Simulation summary

cristobalite-type PNO (I212121) by PBEsol → lowest zone-centre optic mode frequency (negative when imaginary) 214.9 1/cm, relative permittivity ε_r (electronic contribution, averaged over directions) 3.214, orientationally averaged refractive index in the long-wavelength limit 1.793
LaPd (Cmcm) by HSE06 → lowest zone-centre optic mode frequency (negative when imaginary) 69.34 1/cm
VRuCoSi3 (R3m), (0001) plane strained biaxially by +2% by PBEsol → lowest zone-centre optic mode frequency (negative when imaginary) 110.3 1/cm
Na2CaCl4 (Cmmm) by BEEF-vdW → lowest zone-centre optic mode frequency (negative when imaginary) -73.12 1/cm
orthorhombic zinc silicon nitride (Pna21), strained +5.4% in shear between [001] and [100] by PBEsol → lowest zone-centre optic mode frequency (negative when imaginary) 140.3 1/cm, relative permittivity ε_r (electronic contribution, averaged over directions) 5.222, orientationally averaged refractive index in the long-wavelength limit 2.285; vs experimental value: ZnSiN2 (Pna21): refractive index 2.179 (film, at 676.4 nm, in the basal plane, TE min guided mode, assumed to be n_x)
Ti2HfNi (P4/mmm) by HSE06 → lowest zone-centre optic mode frequency (negative when imaginary) 112.2 1/cm
SiGe4C (P3m1), +2.25% uniaxial strain along [1-100] by PET-MAD-S 1.6 (machine-learned potential) → lowest zone-centre optic mode frequency (negative when imaginary) 67.04 1/cm
Zr5Sn (Cmmm) by PBEsol → lowest zone-centre optic mode frequency (negative when imaginary) 93.59 1/cm
YTlSSe (P-6m2) by LDA → lowest zone-centre optic mode frequency (negative when imaginary) 37.84 1/cm
CuCo5 (P-62m) by r²SCAN → lowest zone-centre optic mode frequency (negative when imaginary) 143.4 1/cm
Pb3SnSe3Te (R3m) by GFN1-xTB (tight binding) → lowest zone-centre optic mode frequency (negative when imaginary) 34.32 1/cm
Cs2KCuF6 (Fm-3m), (111) biaxial strain, ε_∥ = -2.4%, ε_⊥ = 0 by HSE06 → lowest zone-centre optic mode frequency (negative when imaginary) 68.22 1/cm
TaNi6Sn (P4/mmm), +1% biaxial strain in the (110) plane by r²SCAN → lowest zone-centre optic mode frequency (negative when imaginary) 111.8 1/cm
B8 barium oxide, under uniaxial strain of -1.2% in the [1-100] direction by SG4 → lowest zone-centre optic mode frequency (negative when imaginary) 80.79 1/cm, relative permittivity ε_r (electronic contribution, averaged over directions) 4.694, orientationally averaged refractive index in the long-wavelength limit 2.166; vs experimental value: unstrained BaO (Fm-3m): electronic permittivity 4 (298 K), refractive index 1.98 (at 589 nm, made by fusion)
Zr2SiAsTe2 (P-4m2) by rVV10 → lowest zone-centre optic mode frequency (negative when imaginary) 63.31 1/cm
PtAgCu2 (I4/mmm) by PET-MAD-S 1.6 (machine-learned potential) → lowest zone-centre optic mode frequency (negative when imaginary) 107.5 1/cm
Ta5W (P-3m1), 16 GPa by HSE06 → lowest zone-centre optic mode frequency (negative when imaginary) 113.6 1/cm
Zr4PdAu (Cmmm) by PBEsol → lowest zone-centre optic mode frequency (negative when imaginary) 32.65 1/cm
Cr6PdPtN2 (Fm-3m) by SevenNet-l3i5 (machine-learned potential) → lowest zone-centre optic mode frequency (negative when imaginary) -131.0 1/cm
IrNiGeSi (Pmc21) by PBEsol → lowest zone-centre optic mode frequency (negative when imaginary) 107.8 1/cm
CsInSe (C2/m) by PBEsol → lowest zone-centre optic mode frequency (negative when imaginary) 33.67 1/cm
NaSr2AcTe2Se2 (P2/m) by PBEsol → lowest zone-centre optic mode frequency (negative when imaginary) 43.55 1/cm
Pt8Ag (I4/mmm) by GFN1-xTB (tight binding) → lowest zone-centre optic mode frequency (negative when imaginary) 75.34 1/cm
V7Re (I4/mmm) by PET-OMat-S (machine-learned potential) → lowest zone-centre optic mode frequency (negative when imaginary) 133.5 1/cm